Simulation summary

formula & space group & case & theory & d(C–Ge) for the 4 closest Ge atoms [Å] & radial force constant k_r between C and each of its 4 nearest Ge neighbours [eV/Å²] \\
\hline
zinc-blende GeSi & F-43m & C on Si's site, ordered model, neutral & r²SCAN & 2.10 & 5.2 \\
diamond-cubic Ge & - & substitutional carbon atom (C_Ge), charge state q = 0 & HSE06 & 2.12 & 4.8 \\